Sc5Se8 [C2/m, no. 12], (31-2)-oriented surface, Se-terminated, with Se and Sc beneath; r2SCAN+rVV10; work function φ: 4.8 eV
La4GeSe3 [I4/mmm, no. 139], (001)-oriented surface, La2Se2-terminated, with La2GeSe beneath and, on the other side, La2GeSe-terminated, with La2Se2 beneath; r2SCAN+rVV10; mean E_surf: 0.78 J m⁻²; mean tensile surface stress averaged over in-plane directions: 1.1 N/m
Y3InO6 [R-3], (10-11) surface, ending in half a plane of In over YO, from the bulk band edges; DFT-r2SCAN; IP: 5.9 eV
NH4ScAs2O7 [P21/c], O vacancy, site 4e at 0.01 0.52 0.27; DFT-HSE06 (remark: further charges may be stable; The perfect crystal gains by a distortion that a defect or a carrier set off in another calculation, so it is probably unstable at 0 K, and these numbers are for the undistorted form); E(0/+2) - E_VBM: 2.29 eV; E_CBM - E(0/+2): 3.60 eV
RuIn2I8 [C2/m, no. 12]; r2SCAN+rVV10; E_hull: 48 meV atom⁻¹; cohesive energy (E_coh): 2.58 eV atom⁻¹; theoretical density: 5.21 g/cc; formation energy E_f calculated with spin–orbit coupling (SOC): -0.422 eV atom⁻¹
sapphire (Al2O3), complex of aluminum-site carbon and aluminum-site gallium; DFT-r2SCAN (remark: C_Al–Ga_Al(-1) has rearranged away from the named sites; C_Al–Ga_Al(-4) has rearranged away from the named sites; the host may rearrange around C_Al–Ga_Al(-4); C_Al–Ga_Al(-4) may not be converged); E(-4/-1) - E_VBM: 5.19 eV
Ag2Zn3F8 [C2/m], O on F's site, site 4i at 0.1 0 0.67; r2SCAN with HSE06 band edges (remark: further charges may be stable); E(-1/0) - E_VBM: 2.02 eV; E_CBM - E(-1/0): 1.58 eV
TiGeSb [P4/nmm, no. 129], (001)-oriented surface, Sb-terminated, with Ti beneath; DFT-r2SCAN; specific surface energy: 0.9 J m⁻²